DFT results

Compound; Symmetry; Case; Method; Remark; Conduction-band effective mass [m0]
epsilon-indium sulfide; -; uniaxial strain ε = -0.5% along [11-20]; PBEsol; -; 0.07
SbScO3; R3m, No. 160; -; r²SCAN; -; 0.61
Rb2TeBr2Cl2I2; C2/m, No. 12; uniaxial strain ε = -1.5% along [010]; r²SCAN; doubtful; 0.54
SrGe2I6; C2/m, No. 12; under biaxial strain of +1% in the (001) plane; LDA; -; 0.43
PbCaLi2Cl6; R3, No. 146; -; LDA; -; 1.06
HfZrSr2O6; Fm-3m, No. 225; -; LDA+U; -; 0.46
C6H3Cl3; C2/c, No. 15; (001)-plane biaxial strain: -2.4%, cell clamped out of plane; r²SCAN+rVV10; -; 2.91
HfMgSi2O7; C2, No. 5; -; r²SCAN; -; 0.70
N (nitrogen); P-1, No. 2; uniaxial strain ε = -0.75% along [010]; rev-vdW-DF2; -; 1.34
Ga2CdZnCu2S6; P1, No. 1; under biaxial strain of +2.4% in the (001) plane; r²SCAN; -; 0.15
ScHBrI; P3m1, No. 156; -; r²SCAN+D3(BJ); -; 2.38
CuCd2GaS4; I-42m; -0.5% uniaxial strain along [001]; GLLB-SC; -; 0.17